DFT results

Compound & Space group & System & Method & Remark & Result \\
\hline
NiPdSr$_{2}$As$_{4}$ & Pm, No. 6 & $\mathrm{Cu_{Pd}}$, 1 out of 4 & DFT (r2SCAN) & - & substitutional energy 0.75 eV \\
(010)-oriented Ag$_{2}$Cr$_{2}$SbS$_{6}$ surface & C2/m, No. 12 & thickness t = 16.1 Å & DFT (LDA) & doubtful: it includes the strain energy of another functional's geometry & E$_{surf}$ 0.66 J m-2 \\
(110)-oriented Pt$_{2}$BaAs surface & I$\bar{4}$2d, No. 122 & thickness t = 5.5 Å & hybrid DFT (HSE06) & - & computed energy band gap 0.00 eV \\
(10$\bar{1}$0)-oriented Ga$_{6}$RhSr$_{2}$ surface & P$\bar{3}$m1, No. 164 & thickness t = 10.4 Å & DFT (r2SCAN) & - & N(E) within ~0.2 eV of E$_{F}$ 0.428 states/eV per atom \\
InSiTe3 & P-31m & sheet, 2 layers & r2SCAN+D3(BJ) & - & valence band maximum below the vacuum level 5.41 eV \\
BiY$_{2}$SbO$_{6}$ & R3, No. 146 & - & DFT-PBEsol & - & cell volume per atom 15.7 A^3/atom \\
(100)-oriented OsK$_{2}$RbO$_{4}$ surface & I$\bar{4}$m2, No. 119 & thickness t = 15.8 Å & hybrid DFT (HSE06) & - & computed energy band gap 0.83 eV \\
famatinite (Cu$_{3}$SbS$_{4}$) & - & - & DFT-PBEsol & - & N(E) within ~0.4 eV of E$_{F}$ 0.336 states/eV per atom \\